| compound | case | method | remark | result |
|---|---|---|---|---|
| 4H-SiC (P63mc) with Mg on 1.56% of the C sites (7.6×10²⁰ cm⁻³) | periodic array of neutral dopants, site beside 4 Si (hexagonal), at the undoped r2SCAN lattice, site symmetry m, no spin-orbit coupling | r2SCAN | not checked against measurements; another form is close in energy, and other methods may prefer it | calculated mean energy of the lowest minority-channel dopant-induced gap band relative to the valence-band maximum 1.51 eV; calculated lower band edge of the lowest impurity band in the minority-spin channel inside the gap, above the valence-band top 1.35 eV; calculated lowest minority-spin in-gap IB top above the VBM 1.58 eV; fractional occupancy of the lowest in-gap impurity band in the minority spin channel 100 %; localisation on the Mg atom of the lowest minority-spin in-gap impurity band 1 %; fraction of the lowest minority-spin in-gap impurity band localized on the neighbors of Mg 30 % |
| bare Si0.5Ge0.5(100) in the p(2×2) buckled-dimer reconstruction | surface Si atom (bonded to 2 Si and Ge, and to N of the adsorbate; 0.6 Å below the adsorbate-free surface's top heavy atom) beside intact adsorbed Hf(NMe2)4, surface coverage 0.82 nm⁻² | r²SCAN on r²SCAN+rVV10 geometries | one random arrangement of the alloy; a bond of the surface opens | Bader atomic charge q(Si) in the electronic ground state 0.61 e; q_Bader(Si) with the core hole (hole charge included) -0.33 e |
| thermal ALD of CoAl on Al/Co-terminated CoAl(110) using sequential pulses of Co(iPr-dad)2, AlCl3 and H2 | doses: 10 Pa for 2 s then 100 Pa for 10 s then 100 Pa for 10 s, with 5 s purges, iPr-dad: 1,4-diisopropyl-1,4-diazabutadiene | a mean-field microkinetic model on r²SCAN+rVV10//rev-vdW-DF2 (worse than guessing on published processes) | this model missed its lab check; the model has no sink for the precursor's carbon, so any that stays limits growth; the slab's lower magnetic state isn't used; no growth of CoAl, with solid AlN favoured; that may be false, as this functional puts deposition too far uphill | net growth per cycle of cobalt at a deposition temperature of 200 °C 0.0069 atoms/nm² |
| the gas-phase protolysis Pt(CH3)3Cp + CH3CH2OH → Pt(CH3CH2O)(CH3)2Cp + CH4 | - | r²SCAN-D4//ωB97X-D3(BJ) | the same calculation in ωB97M-V missed its lab check on activation energies | enthalpy barrier at 298 K with respect to the free reactants on the singlet potential energy surface 146.0 kJ mol⁻¹ |